DFT results

orthorhombic FeCo₂Sn₃ intermetallic (Pmma, no. 51) by r2SCAN => formation enthalpy 0.07 eV per atom